Task: estimate the DD-PBE0 on HSE06 geometries result for a defect pair of a nitrogen-on-oxygen substitution and a zirconium-on-aluminum substitution in corundum (Al2O3) (charge -1, spin 1/2, about C1 symmetry, nucleus: O with 3 Al at 1.81 to 2.04 Å and 1 Zr at 2.22 Å, 2.22 Å from the atom with the most spin).
Answer: ¹⁷O isotropic hyperfine coupling constant -8.75 MHz, ¹⁷O anisotropic HFCC A_aniso (A∥ = A_iso + 2A_aniso) -3.68 MHz and site spin magnetisation (Voronoi-cell integration) 0.041 electrons

Task: estimate the r²SCAN on HSE06 geometries result for a defect pair of a zirconium-on-hafnium substitution and an interstitial copper atom in monoclinic HfO2 (charge 0, spin 1/2, about C1 symmetry, nucleus: O with 1 Cu at 1.95 Å and 3 Hf at 2.11 to 2.17 Å, 4.03 Å from the atom with the most spin) (remark: this charge is never the stable one; in a test radical the isotropic part was over 25% off the all-electron value).
Answer: ¹⁷O isotropic hyperfine coupling constant -29.2 MHz and ¹⁷O anisotropic HFCC A_aniso (A∥ = A_iso + 2A_aniso) -9.90 MHz